First-principles data

* SnYZn (space group P63/mmc, no. 194), r2SCAN structure: PBEsol + Boltzmann transport with a constant relaxation time (remark: the same calculation in r2SCAN missed its lab check on Hall coefficients for a constant mean free path) ordinary Hall effect (OHE) coefficient in a weak a-axis magnetic field at 295 K (negative for electrons) -10.4 ×10⁻¹⁰ m³/C, initial slope dρ_H/dB of the ordinary Hall resistivity at 295 K for B ∥ c (negative if electron-like) 7.47 ×10⁻¹⁰ m³/C, ordinary RH at 295 K (low-field limit, directional average, negative if electron-like) -4.42 ×10⁻¹⁰ m³/C